{"formula": "Se-site CO substitutional in a freestanding trigonal-prismatic (2H) MoSe₂ monolayer", "xc": "rev-vdW-DF2", "remark": "not checked against measurements", "formation energy when neutral (from graphite, O2 gas and solid Se) [eV]": 0.74}